amorphous InGaZnO_x (In/Ga/Zn molar ratio 1/2/1), Ga atom (bonded to 5 O; 3.87 Å from the defect) at an O vacancy holding two H (charge 0; as two H on metals; the missing O was bonded to 3 In; nearest metals In at 2.1 Å, In at 2.1 Å, In at 2.1 Å, Ga at 3.2 Å and Zn at 3.7 Å)
functional: HSE06 on r2SCAN geometries
remark: such values missed their lab check; a learned potential made the glass
⁷¹Ga quadrupolar coupling constant C_Q: -10.5 MHz

amorphous InGaZnO_x (In/Ga/Zn molar ratio 1/4/1), Ga atom (bonded to 4 O; 3.63 Å from the defect) at an O vacancy (charge 0; the missing O was bonded to 1 In and 2 Ga; nearest metals Ga at 1.3 Å, Ga at 1.6 Å, In at 2.2 Å, In at 3.4 Å and Ga at 3.4 Å)
functional: HSE06 on r2SCAN geometries
remark: such values missed their lab check; a learned potential made the glass
⁷¹Ga quadrupolar coupling constant C_Q: 13.9 MHz

amorphous form of Ga2O3, Ga atom (with a share of the trapped electrons; neighbours O at 1.86, 1.92 and 1.94 Å; nearest metal Ga at 2.41 Å; 2.48 Å from the defect) at interstitial H (charge -1; as a hydroxyl; nearest metals Ga at 2.5 Å, Ga at 2.6 Å, Ga at 2.6 Å, Ga at 2.7 Å and Ga at 3.0 Å)
functional: r2SCAN
remark: such values missed their lab check; a learned potential made the glass; metals trap two of the electrons, and in HSE06 such forms are almost never as stable as charge +1; the sign means little, as η is near 1
⁷¹Ga quadrupolar coupling constant C_Q: 29.1 MHz
electric-field-gradient (EFG) asymmetry η: 0.87

InGaZnO4 quenched into the amorphous state at 3 K ps⁻¹, Ga atom (bonded to 4 O; 3.06 Å from the defect) at an O vacancy holding one H (charge -1; as H on metal; the missing O was bonded to 2 Ga and 2 Zn; nearest metals Zn at 1.3 Å, Zn at 1.6 Å, Ga at 2.3 Å, In at 2.8 Å and Ga at 3.2 Å)
functional: LAK on r2SCAN geometries
remark: such values missed their lab check; a learned potential made the glass; it may ionize in a larger cell; metals trap two of the electrons, and in HSE06 such forms are almost never as stable as charge +1; the sign means little, as η is near 1
⁷¹Ga quadrupolar coupling constant C_Q: -6.5 MHz

amorphous InGaZnO_x (In/Ga/Zn molar ratio 1/3/2), Ga atom (bonded to 4 O; 3.38 Å from the defect) at interstitial H (charge +1; as a hydroxyl; nearest metals Ga at 2.4 Å, Zn at 2.5 Å, Ga at 2.9 Å, In at 3.0 Å and In at 3.0 Å)
functional: HSE06 on r2SCAN geometries
remark: such values missed their lab check; a learned potential made the glass
⁷¹Ga quadrupolar coupling constant C_Q: -13.0 MHz

amorphous InGaZnO_x (In/Ga/Zn molar ratio 1/1/4), Ga atom (bonded to 4 O; 3.57 Å from the defect) at an O vacancy holding one H (charge +1; as H on metal; the missing O was bonded to 1 In, 1 Ga and 2 Zn; nearest metals Ga at 1.9 Å, Zn at 2.0 Å, In at 2.5 Å, Zn at 2.6 Å and Zn at 3.3 Å)
functional: r2SCAN
remark: such values missed their lab check; a learned potential made the glass
⁷¹Ga quadrupolar coupling constant C_Q: 11.4 MHz
electric-field-gradient (EFG) asymmetry η: 0.59

amorphous Ga-Zn-O with Ga:Zn = 1:1, Ga atom (bonded to 4 O; 2.76 Å from the defect) at interstitial H (charge -1; as a hydroxyl; nearest metals Ga at 2.4 Å, Zn at 2.4 Å, Ga at 2.7 Å, Ga at 2.8 Å and Ga at 2.8 Å)
functional: HSE06 on r2SCAN geometries
remark: such values missed their lab check; a learned potential made the glass; metals trap two of the electrons, and in HSE06 such forms are almost never as stable as charge +1; includes a lasting rearrangement of the glass
⁷¹Ga quadrupolar coupling constant C_Q: 17.4 MHz

amorphous In-Ga-O with In:Ga = 1:1, Ga atom (bonded to 5 O at 1.85 to 2.07 Å), melt-quench model no. 1, without defects
functional: LAK on r2SCAN geometries
remark: such values missed their lab check; a learned potential made the glass; the sign means little, as η is near 1
⁷¹Ga quadrupolar coupling constant C_Q: -18.1 MHz